First-principles data

Sc$_{3}$RhSi$_{3}$ (C2/m); r2SCAN; enthalpy of formation: -0.99 eV/atom
delafossite AgLuO$_{2}$; r2SCAN; volume: 15.7 Å3/atom
Fe$_{4}$O$_{5}$ (P1); r2SCAN+U; magnetic moment: 0.00 Bohr magnetons per atom
NaMn2F6 (Pmn21); r2SCAN; enthalpy of formation: -2.92 eV/atom